DFT results

Q: What does DFT (r2SCAN) give for hexagonal CsVCl3 (space group P63/mmc) (remark: not the ground state)?
A: The net spin moment is 0.6 Bohr magnetons per atom.

Q: What does LAK give for CoNi3Pd2 (space group P3m1)?
A: The net spin moment is 0.8 Bohr magnetons per atom.

Q: What does DFT (r2SCAN) give for NiMoO₃ (space group R-3, No. 148) ((0001)-plane biaxial strain: +1%)?
A: The net spin moment is 0.2 Bohr magnetons per atom.

Q: What does r2SCAN+SOC give for TiZrCrRu (space group P4mm, No. 99)?
A: The net spin moment is 0.4 Bohr magnetons per atom.